1. β-Si₃N₄(0001) functionalized with 6.0 NH₂ and 6.0 NH per square nanometer, reaction N-H* + SiBr4 → N-SiBr3* + HBr (first ligand exchange), 1.50 nm² cell: transition-state theory on HSE06-D3(BJ)//r2SCAN+rVV10 with a ωB97M-V cluster correction (remark: r2SCAN+rVV10 missed its lab check on barriers) decadic logarithm of the rate of passage over the barrier (s⁻¹ per empty site) starting from gas at 1 Torr and 100 °C 2.3, decadic logarithm of the rate of passage over the barrier (s⁻¹ per empty site) starting from gas at 1 Torr and 200 °C 1.8, decadic logarithm of the rate of passage over the barrier (s⁻¹ per empty site) starting from gas at 1 Torr and 300 °C 1.5, decadic logarithm of the rate of passage over the barrier (s⁻¹ per empty site) starting from gas at 1 Torr and 400 °C 1.4, log10 of the first-order rate constant in s⁻¹ for barrier crossing from the adsorbed state at 100 °C 7.5, log10 of the first-order rate constant in s⁻¹ for barrier crossing from the adsorbed state at 200 °C 8.4